[HSE06 hybrid DFT] ordered Mg0.5Cd0.25Zn0.25S (#115): mean electron effective mass = 0.23 electron masses
[rVV10] ordered WSe0.5STe0.5 (#1) (remark: doubtful: it relaxed to a cell whose proportions differ from the given one's by over 8%): mean electron effective mass = 0.54 electron masses
[r2SCAN meta-GGA] CsHHfF6 (P1): mean electron effective mass = 0.63 electron masses
[r2SCAN+rVV10] lead metaniobate (#12): mean electron effective mass = 0.99 electron masses
[r2SCAN meta-GGA] CaCdZnO3 (#11): mean electron effective mass = 0.26 electron masses
[GGA-PBEsol] NaLiTe (#216): mean electron effective mass = 0.23 electron masses
[HSE06 hybrid DFT] Sn3Si11 (#160): mean electron effective mass = 0.27 electron masses
[PBEsol+D3] RbLiTeBr6 (P312) (remark: doubtful: it relaxed to a cell whose proportions differ from the given one's by over 8%): mean electron effective mass = 0.75 electron masses
[r2SCAN meta-GGA] Rb2ZnCdOSe2 (#8): mean electron effective mass = 0.23 electron masses
[DFT-LDA] ordered Ga0.5Al0.5P0.5Sb0.5 (#115): mean electron effective mass = 0.08 electron masses
[MGGAC] ScAlPAs (#115): mean electron effective mass = 0.53 electron masses
[HSEsol] RbBaSb (#194): mean electron effective mass = 0.27 electron masses